First-principles data

NbAu2Zn3 intermetallic (P4/mmm, No. 123) by PBEsol (remark: without LO-TO splitting) → highest zone-center phonon 217 cm-1
NaS2F2 (C2/m) by r2SCAN (remark: without LO-TO splitting) → highest zone-center phonon 773 cm-1